Computed values

DFT-PBEsol gives the band of the torsion of OH bonded to Si (one mode per cell) at the reacting site after the step O-HfCl3* + MeNH2 → O-HfCl2(NHMe)* + HCl (earlier: HfCl4 binds at O-H and loses Cl as HCl) on α-cristobalite SiO2(101) slab bearing 4.9 single silanols (≡Si-OH) per square nanometer of surface (A_cell = 1.6 nm²) (remark: not checked against measurements; another conformer than in r2SCAN+rVV10; the product may have lower forms; rough, from few k-points) an infrared band strength per cell, summed over the two in-plane axes of 29 km/mol.